DFT results

Formula, Space group, Theory, Volume [Å³ per atom]
CuIn3As2Se2, P-4m2, r²SCAN, 27